Simulation summary

[r2SCAN] Y6PtSe3S2 (C2/m): CIE L* = 67, CIELAB a* = 5, b* coordinate in CIELAB colour space = 27, chroma in the CIE L*a*b* colour space = 27
[r2SCAN] hexagonal YRu3B2 (P6/mmm): width of the energy range where the principal components of Re ε differ in sign = 0.00 eV, avg. Im ε_inter for λ from 800 to 2500 nm = 43
[r²SCAN+rVV10] AgZnCl3 (C2/c): heat of formation = -1.11 eV atom⁻¹
[r2SCAN] monoclinic Fe5Rh6Ge (P2/m): mean Fe Bader volume = 10.3 Å^3, mean Rh Bader volume = 16.2 Å^3, mean Ge Bader volume = 12.2 Å^3